Computed values

r²SCAN predicts that Sc substituting for Ta in Ta [Im-3m] (1 in 32) has an average DOS within approximately ±0.4 eV of the Fermi level of 1.308 states/eV per atom. revPBE gives Co4HfZrSi4 [Cmmm] an average DOS within approximately ±0.4 eV of the Fermi level of 0.608 states/eV per atom and a ΔH_mix relative to Co2HfSi2 (I4/mmm) and Co2ZrSi2 (I4/mmm) of 0.035 meV per atom.